| Crystal | Symmetry | Theory | Result |
|---|---|---|---|
| Au2Mn2Pd | C2/m | DFT (r2SCAN) | minimum Mn–Pd interatomic distance 2.72 Å; minimum Mn–Au interatomic distance 2.74 Å |
| LaNi17Sc | R3m | DFT (r2SCAN) | distance between nearest nickel atoms 2.33 Å; minimum Sc–Ni interatomic distance 2.78 Å; minimum La–Ni interatomic distance 2.95 Å |
| CuMgRh6 | C2/m | DFT (r2SCAN) | cell volume per atom 13.7 Å³/atom |
| Hf5Ru6Sn | Immm | DFT (r2SCAN) | average Bader volume per Hf atom 12.6 Å3; average Bader volume per Ru atom 20.2 Å3; average Bader volume per Sn atom 17.1 Å3 |
| Ga4Pd3Sr2Zn | P-4m2 | DFT (r2SCAN) | average Bader volume per Sr atom 18.6 Å3; average Bader volume per Pd atom 24.0 Å3; average Bader volume per Zn atom 18.0 Å3; average Bader volume per Ga atom 18.3 Å3 |
| AsBr3F6S | P2_1/c | r2SCAN+rVV10 | electron occupation of the 4s subshell per arsenic atom 0.6; occupied As 4s band center relative to the valence band maximum -9.79 eV; electron occupation of the 4p subshell per arsenic atom 0.9; occupied As 4p band center relative to the valence band maximum -6.02 eV; electron occupation of the 3p subshell per sulfur atom 3.0; occupied S 3p band center relative to the valence band maximum -4.60 eV |
| Ga2Se4Yb | Cccm | r2SCAN+rVV10 | calculated bandgap 0.00 eV |
| As2CaZr | R3m | DFT (r2SCAN) | imaginary part of the interband dielectric function at 0.5 eV 3.0; imaginary part of the interband dielectric function at 0.75 eV 6.9; imaginary part of the interband dielectric function at 1 eV 14; imaginary part of the interband dielectric function at 1.25 eV 24; imaginary part of the interband dielectric function at 1.5 eV 22; imaginary part of the interband dielectric function at 2 eV 7.4 |